DFT results

Compound & Space group & Method & Remark & ΔE_f [eV/atom] \\
\hline
SrFePtP2 & I-4m2 & LAK & - & -0.58 \\
SnGeCO6 & P312 & SOGGA11 & - & -0.45 \\
LiFeSn2O6 & R3 & WC & not the ground state; doubtful: it includes the strain energy of another functional's geometry & -1.60 \\
ScNi2P2 & P-3m1 & vdW-DF-C09 & - & -0.93 \\
BaYS2F & P4/mmm & HSE06 hybrid DFT & doubtful: it includes the strain energy of another functional's geometry & -2.86 \\
PtAg2CuAl4 & P3m1 & vdW-DF3-opt2 & - & -0.32 \\
Mg2ZrN2 & P-3m1 & SG4 & - & -1.09 \\
Fr4ZnAsP & R3m & r2SCAN meta-GGA & - & -0.49 \\